Calculations on Ba2Zn2O2SeTe in P3m1 with DFT (PBEsol) yield a B0 of 52 GPa.
With HISS, we obtain for Al2Si2S5O in Cm a B0 of 91 GPa.
With DFT (PBEsol), we obtain for Cd3Hg3S4Se2 in #156 a B0 of 57 GPa.
Calculations on HfMnAu4 in #123 with hybrid DFT (HSE06) yield a B0 of 142 GPa.
Calculations on CdZnSi2P4 in #82 with PET-MAD-S 1.6+D3(BJ) (machine-learned potential) yield a B0 of 83 GPa.
With MACE-MPA-0 (machine-learned potential), we obtain for Hf4ZnC2P in P-6m2 a B0 of 126 GPa.
Calculations on BaPtInSn2 in Imm2 with PET-OMAD-S (machine-learned potential) yield a B0 of 64 GPa.
With PET-OMat-S (machine-learned potential), we obtain for IrCoCuAl in #216 a B0 of 188 GPa.
With PET-OMAD-S (machine-learned potential), we obtain for TiPdAu in #107 a B0 of 171 GPa.
With DFT (PBEsol), we obtain for Cd4Cu4As3P in #107 a B0 of 91 GPa.
Calculations on MoW2N3 in #155 with PET-MAD-S 1.6 (machine-learned potential) yield a B0 of 325 GPa.
Calculations on RuPtNi2Ge2 in P4mm with PET-OMat-S (machine-learned potential) yield a B0 of 191 GPa.
With DFT (PBEsol), we obtain for Li2SiSe3 in #9 a B0 of 31 GPa.
Calculations on YLa2Al2 in #65 with DFT (PBEsol) yield a B0 of 42 GPa.
Calculations on CaZnP in C2/m with HSE12s yield a B0 of 60 GPa.
Calculations on VTi3C4 in I4/mmm with PET-MAD-S 1.6 (machine-learned potential) yield a B0 of 246 GPa.
Calculations on Mg2CdZnTe4 in Amm2 with PET-OMAD-S+D3(BJ) (machine-learned potential) yield a B0 of 43 GPa.
With DFT (PBEsol), we obtain for CsNa2InCl6 in #146 a B0 of 15 GPa.
With DFT (PBEsol), we obtain for NiAu2Sn2 in #187 a B0 of 116 GPa.
With DFT (PBEsol), we obtain for TiWAlC in #164 a B0 of 173 GPa.
With MACE-MPA-0 (machine-learned potential), we obtain for ScAl2Ga2N5 in #160 a B0 of 155 GPa.
With r²SCAN+rVV10, we obtain for Sn2SSeTe2 in #156 a B0 of 30 GPa.
Calculations on Ir3Ga2Al in #123 with hybrid DFT (HSE06) yield a B0 of 251 GPa.
Calculations on Bi2AsSe2 in #12 with DFT (PBEsol) yield a B0 of 38 GPa.
Calculations on NbMoSi4 in #12 with DFT (PBEsol) yield a B0 of 200 GPa.
With rVV10, we obtain for HfPt2S6 in R-3 a B0 of 41 GPa.
With DFT (PBEsol), we obtain for Ba2AlTaO6 in #225 a B0 of 176 GPa.
With MACE-MPA-0 (machine-learned potential), we obtain for Be2ZnCdS4 in Pm a B0 of 72 GPa.
Calculations on Ta2Ni4Al3Ge3 in #139 with DFT (PBEsol) yield a B0 of 170 GPa.
With MACE-MPA-0 (machine-learned potential), we obtain for Ba2CuAgC in #123 a B0 of 34 GPa.
With hybrid DFT (HSE06), we obtain for GeSi9C2 in #25 a B0 of 121 GPa.
Calculations on HgTl2PbCl4 in #12 with PET-OMAD-S (machine-learned potential) yield a B0 of 19 GPa.